Bi2 Co1 O6 Ti1 [P2_1/c] by r²SCAN+U → electron density of states mass 1.4 m_e, effective density of conduction states at 300 K 4.1e+19 per cm³, distance to the next conduction band of its spin 0.00 eV, hole mass 1.9 m_e, hole density of states mass 1.8 m_e, effective density of valence states at 300 K 5.9e+19 per cm³
Li2CaP2O7 [R32] by r2SCAN meta-GGA → electron density of states mass 0.61 m_e, effective density of conduction states at 300 K 1.2e+19 per cm³, distance to the next conduction band 1.99 eV, hole mass 3.3 m_e, hole density of states mass 7.0 m_e, effective density of valence states at 300 K 4.6e+20 per cm³